Compound, Symmetry, Theory, Static dielectric constant
Cs2TeS2, Cmc2_1, r2SCAN+rVV10, 8.1
CuTaO3, R-3c, r2SCANh, 228.7
In4SnSe8, R3m, HSEsol, 14.9
Ba5In4Sb6, Pmmn, r2SCAN+rVV10, 19.0